Computed values

Q: What does r2SCAN with HSE06 band edges give for interstitial H in Rb2Cu2TiS4 in P42/mcm (in the growth that favours it most) (remark: further charges may be stable)?
A: The formation energy at the VBM for charge state +1 is 0.58 eV, the formation energy at the VBM for charge state 0 is 2.32 eV and the formation energy at the VBM for charge state -1 is 4.05 eV.